Computed values

| compound | case | functional | total spin moment per cell [μB] | maximum atom-resolved spin moment [μB] |
|---|---|---|---|---|
| spinel CdCr2Se4 | Cd_Cr⁰, 28 atoms per supercell | DFT-r2SCAN | 20 | 3.169 |